First-principles data

[HSE06] Pt2RhSb [P4/mmm]: calculated SOC-corrected band gap = 0.00 eV
[r2SCAN] Co2NiPt3 [Cmmm]: calculated SOC-corrected band gap = 0.00 eV
[r2SCAN] Ba6Au3N2 [I4/mmm]: calculated SOC-corrected band gap = 0.00 eV
[r2SCAN] La2Ni5Pt5 [Pmmm]: calculated SOC-corrected band gap = 0.00 eV